Calculated properties

We ran HSE on the (110) surface of Rb2NaRhF6 (rubidium sodium rhodium fluoride) (Fm-3m, cubic) (12.0 Å film) and found that its calculated VBM–CBM gap is 4.0 eV.

When In2AlTe4 (indium aluminum telluride) (I-42m, tetragonal) is calculated with HSE, the calculated VBM–CBM gap is 0.0 eV.

When the NiAs-type aluminium phosphide(10-10) surface (15.5 Å film) is calculated with HSE, the calculated VBM–CBM gap is 0.0 eV. As measured, bulk AlP (phase not stated) has a band gap of 2.5 eV (at 0 or 4 K).

When the (001) surface of ScGaO3 (scandium gallium oxide) (C2/c, monoclinic) (5.3 Å film) is calculated with HSE, the calculated VBM–CBM gap is 4.6 eV.

We ran HSE on the (10-10) surface of KSrSb (potassium strontium antimonide) (P63/mmc, hexagonal) (5.0 Å film) and found that its calculated VBM–CBM gap is 0.0 eV.

When a (10-10) surface slab of Y3PSe2 (about 14 Å thick ({211} on the underlying cubic axes), with La for the outermost Y) is calculated with HISS, the calculated VBM–CBM gap is 0.0 eV.

When K2CeAg2S4 (potassium cerium silver sulfide) (C2/m, monoclinic) is calculated with HSE, the calculated VBM–CBM gap is 1.4 eV.

When the (100) surface of CsRbPdSe2 (Imm2) (7.6 Å film) is calculated with GGA-PBEsol, the calculated VBM–CBM gap is 0.4 eV.